Simulation summary

[r2SCAN+rVV10] α-cristobalite SiO2(101) with a single-silanol density of 4.9 nm⁻², band of the Hf-O stretch of O bonded to Hf and Mg (mixed with the Mg-O stretch of O bonded to Hf and Mg; one mode per cell) at the reacting site after the step Mg-O-H* + HfCl4 → Mg-O-HfCl3* + HCl (earlier: MgCp2 binds at O-H and loses Cp as CpH, then H2O replaces the grafted group's Cp with OH, releasing CpH), in-plane cell area of 1.6 nm² (remark: not checked against measurements; the product may have lower forms): surface-normal component of the infrared intensity per cell = 86 km/mol
[rev-vdW-DF2] a-InGaZnO4 surface at a coverage of 6.9 OH/nm², band of the In-O stretch of OH bonded to Ga and In (mixed with the skeletal bend at OH bonded to Ga and In; skeletal bend at Mo bonded to Cl and four O; one mode per cell) at the reacting site before the step O-MoO2Cl* + H2O → O-MoO2(OH)* + HCl (earlier: MoO2Cl2 binds at O-H and loses Cl as HCl), in-plane cell area of 1.2 nm² (remark: not checked against measurements; one small patch, and a learned potential made the glass; less sure, as it couples to atoms that were held): surface-normal component of the infrared intensity per cell = 7.3 km/mol